Computed values

CuGeAsTe (R3m) by r²SCAN+rVV10 → ΔH_f -0.04 eV/atom
Ga3Cd14Y2 (R-3m) by PBEsol → ΔH_f -0.11 eV/atom
B2 PdZn (Pm-3m) by r²SCAN → ΔH_f -0.58 eV/atom
AlWGe (C2/c) by r²SCAN → ΔH_f 0.03 eV/atom
TiTaVO6 (I41md) by r²SCAN+U → ΔH_f -3.07 eV/atom
RuMg2Y2 (I4/mmm) by r²SCAN → ΔH_f -0.25 eV/atom
K4HgGa12Sb4P6 (I-43m) by r²SCAN → ΔH_f -0.39 eV/atom
AlLaLi2Se4 (I-42m) by r²SCAN → ΔH_f -1.60 eV/atom
Bi7Te (C2/m), without spin polarization by r²SCAN+rVV10 → ΔH_f -0.01 eV/atom
Zn2V (P63/mmc) by r²SCAN → ΔH_f -0.09 eV/atom
MgSb2 (I4122) by r²SCAN+rVV10 → ΔH_f -0.24 eV/atom
Zr3Li2N4 (P63/mmc) by r²SCAN → ΔH_f -1.60 eV/atom
TlKSe (P3m1) by r²SCAN+rVV10 → ΔH_f -0.85 eV/atom
In2Ti (P6/mmm) by optB86b-vdW → ΔH_f 0.07 eV/atom
CdHfN2 (R-3m) by r²SCAN → ΔH_f -0.95 eV/atom
LiSiC (P63/mmc) by HSE06 → ΔH_f -0.12 eV/atom